Crystal & Case & Method & Shortest Zr(adsorbate)-Cl(surface) bond length [Å] & Largest adsorption-induced change in Zr-Cl bond length [Å] \\
\hline
ZrCl4 adsorbed on α-cristobalite SiO2(101) with 4.9 Cl per nm² & coverage 0.61 per nm², intact & r²SCAN+rVV10 & 3.08 & 0.024 \\